First-principles data

## Nb5Se4 in I4/m, #87, Sr as a dilute alloying solute
r²SCAN results
remark: it replaces Se
ΔH_soln (at solute saturation): 3.47 eV
solute relaxation volume: 5.0 Å³ per solute atom

## SrCu2O4 in I41/a, #88, H interstitial, in equilibrium with the phases into which the crystal would decompose
r²SCAN with HSE06 band edges results
defect formation energy ΔHD,q (q = +1, EF = EV): -0.79 eV
defect formation energy ΔHD,q (q = 0, EF = EV): 0.89 eV
defect formation energy ΔHD,q (q = -1, EF = EV): 3.71 eV

## Ac3Al2RhO9 in P-3m1, Al and Rh on each other's sites, charge: 0
r²SCAN results
total energy change on exchanging the positions of two nearby atoms: 0.39 eV

## Ga-1212 (Sr2YCu2GaO7), (411) face, O-terminated, with O (out of Cu2O5) and Sr beneath, from the bulk band edges
r²SCAN results
CBM depth below vacuum: 4.0 eV

## ZrTe2Br2 in C2/m
r²SCAN+rVV10 results
exfoliation energy normalised by in-plane area: 15.6 meV Å⁻²
E_exf: 71 meV per atom
single-layer ionisation potential: 5.63 eV

## Zr3TiBi2(101) in Immm, #71, Bi-terminated, with Zr beneath
r²SCAN results
E_vac − EF: 4.2 eV

## CaLa2Se4(100) in I-42d, #122, terminated by a half layer of Ca, with 2 Se beneath, from the bulk band edges
r²SCAN+rVV10 results
CBM depth below vacuum: 2.6 eV

## C20H12FeN8Pd(110) in P-1, #2, terminated by N (out of C2HN), with H, H, C2H (out of C2HN) and C beneath, from the bulk band edges
HSE06 results
ionization energy: 6.1 eV